Calculated properties

| Compound | Space group | Case | Method | Remark | Pair interaction energy (negative = attractive) [eV] |
|---|---|---|---|---|---|
| Y3MnAlPS6 | P1 | middle pair | optB88-vdW | not the ground state; doubtful: it includes the strain energy of another functional's geometry | 0.675 |